DFT results

GGA-PBEsol predicts that the MgSnGe2O6(001) surface (C2/c, #15) (slab thickness = 5.4 Å) has a conduction band minimum below the vacuum level of 3.02 eV.